Calculated properties

4H-SiC in P63mc, interstitial Pt, net spin 1 μB at charge +1 and 0 μB at charge 0
functional: DD-r2SCAN
total mass-weighted distortion ΔQ (+1/0): 2.08 amu^½ Å
peak atomic displacement for the +1/0 charge-state pair: 0.17 Å

β-Si3N4, carbon in an interstitial position, total magnetic moment 1 μB for q = +3 and 0 μB for q = +2, metastable configuration at q = +2
functional: HSE06
total mass-weighted distortion ΔQ (+3/+2): 1.55 amu^½ Å
peak atomic displacement for the +3/+2 charge-state pair: 0.21 Å

near-interfacial V_O in an amorphous Al2O3/InGaZnO4 bilayer, both layers amorphous, site in the amorphous InGaZnO4 film, 3.9 Å off interface 2, bonds to 3 gallium and 1 zinc
functional: HSE06
remark: one site in one model; one charge is only metastable; the glass itself may hold the carrier; not converged with the cell's size; an unsure charge correction; a lower structure may be missing; this method missed its lab check; includes rebonding
mass-weighted distortion ΔQ (+2/0): 22.7 amu^½ Å

Ga1 N1, vacant nitrogen site next to hydrogen in an interstitial position, net magnetization 0 μB (q = +2), 1 μB (q = +1)
functional: r²SCAN
remark: one charge is never the lowest (negative U)
total mass-weighted distortion ΔQ (+2/+1): 2.99 amu^½ Å
peak atomic displacement for the +2/+1 charge-state pair: 0.79 Å